First-principles data

r2SCAN+rVV10 gives orthorhombic AuRbS (Cmcm) (at T = 300 K) a lattice thermal conductivity of 1.3 W m⁻¹ K⁻¹, a k_L (no isotope scattering) of 1.3 W m⁻¹ K⁻¹, a polycrystalline lattice thermal conductivity (100 nm grain size) of 1.1 W m⁻¹ K⁻¹, a lattice thermal diffusivity α_L of 0.96 mm²/s, a constant-volume volumetric heat capacity ρc_v of 1.36 MJ/(m³ K) and a mode-heat-capacity-weighted average anharmonic linewidth as a percentage of frequency of 3.4.
r²SCAN gives Ca2BN2H (Pnma) (at 600 K) a lattice thermal conductivity of 2.2 W m⁻¹ K⁻¹, a k_L (no isotope scattering) of 2.2 W m⁻¹ K⁻¹, a polycrystalline lattice thermal conductivity (100 nm grain size) of 2.0 W m⁻¹ K⁻¹, a lattice thermal diffusivity α_L of 0.87 mm²/s, a constant-volume volumetric heat capacity ρc_v of 2.54 MJ/(m³ K) and a mode-heat-capacity-weighted average anharmonic linewidth as a percentage of frequency of 5.4.
r²SCAN gives triclinic MnSr2N3 (P-1) (at T = 600 K) a lattice thermal conductivity of 1.9 W m⁻¹ K⁻¹, a k_L (no isotope scattering) of 1.9 W m⁻¹ K⁻¹, a polycrystalline lattice thermal conductivity (100 nm grain size) of 1.6 W m⁻¹ K⁻¹, a lattice thermal diffusivity α_L of 0.77 mm²/s, a constant-volume volumetric heat capacity ρc_v of 2.50 MJ/(m³ K) and a mode-heat-capacity-weighted average anharmonic linewidth as a percentage of frequency of 4.6.
r2SCAN+rVV10 gives orthorhombic CdMg2SeS2 (Cmc21) (at T = 300 K) an a-axis lattice thermal conductivity of 5.5 W m⁻¹ K⁻¹, a κ_lat (b axis) of 6.3 W m⁻¹ K⁻¹ and a κ_L,c of 7.5 W m⁻¹ K⁻¹.